Q: What does r²SCAN+rVV10 give for a Cu self-adatom on Cu(100) with 25 at.% Ge in the outermost layer (remark: the added element's arrangement is assumed)?
A: The distance to the nearest Cu atom (at the easiest hop's saddle) is 2.28 Å, the height above the clean surface's outermost atom (at the easiest hop's saddle) is 1.68 Å, the Bader charge (at the easiest hop's saddle) is 0.06 e and the magnitude of its Hirshfeld spin moment (at the easiest hop's saddle) is 0.00 μB.